DFT results

ZrNbCN (Pmm2), 2 + 2 superlattice / DFT-PBE / mean atomic volume 11.8 A^3/atom
ZnCdTe2 (P3m1), 1 + 1 superlattice / Stillinger-Weber (force field) / mean atomic volume 31.0 A^3/atom